{"formula": "HfTiO4", "sg": "I-4m2", "case": "+2.4% biaxial strain in the (001) plane", "xc": "DFT-LDA", "me* [m_0]": 0.72}
{"formula": "AlBiO3", "sg": "R3m", "case": "(0001) biaxial strain, ε = +0.5%", "xc": "revPBE", "me* [m_0]": 0.31}